{"formula": "SiO2", "sg": "P6222", "xc": "PBE", "energy relative to the P21 structure [meV/atom]": 9.47}
{"formula": "HfZrO₄ (HZO)", "sg": "I4₁/a, No. 88", "xc": "PBEsol", "energy relative to the P21 structure [meV/atom]": 34.37}
{"formula": "wurtzite SiGe", "sg": "P63mc", "xc": "PBEsol", "remark": "doubtful: it includes the strain energy of another functional's geometry", "energy relative to the P21 structure [meV/atom]": 14.28}